First-principles data

A two-dimensional crystal of MoSe6Te2W3 was studied in r²SCAN, where its mh* (harmonic average over directions) equals 0.480 m0 and its enthalpy of mixing from the two-dimensional end members W2Se3Te and Mo2Se3Te of the same structure type equals -2.475 meV/atom.
Within PW91, a two-dimensional crystal of NbS2Se2W in Cm, no. 8 (number of layers: 1) is found to have a DOS within ~0.2 eV of EF of 0.556 states/eV per atom.
Within GGA-PBE, the (10-10) surface plane of CN2V3 in P-3m1, no. 164 (5.1 Å thick layer) is found to have a DOS within ~0.2 eV of EF of 0.593 states/eV per atom.
A two-dimensional crystal of Pt3SSe2Te3 in P3m1, no. 156 (2L) was studied in PBE+D3(BJ), where its mean nearest-neighbour distance equals 2.587 Å, its thickness between the outermost atoms equals 27.35 Å and its average layer spacing d_avg equals 14.69 Å.